{"compound": "gaseous MnI3", "system": "name: manganese triiodide", "method": "ωB97X-D3(BJ)", "shortest center-to-ligand Mn-I distance [angstrom]": 2.511, "largest Mn–I separation between centre and ligand [angstrom]": 2.614, "narrowest I–Mn–I angle [deg]": 76, "maximum bond angle θ(I-Mn-I) [deg]": 142}